First-principles data

Formula & Symmetry & Theory & Debye temperature Θ$_{D}$ from the average sound velocity [K] \\
\hline
hexagonal Ga$_{2}$ScN$_{3}$ & P6$_{3}$mc & PBE & 531.9 \\